{"compound": "Bi4TeSe5", "space_group": "Cm", "method": "HSE06+D3(BJ)", "remark": "doubtful: it includes the strain energy of another functional's geometry", "E_mix (ref. Bi2Te3 and Bi2Se3, both R-3m) [meV per atom]": -0.394}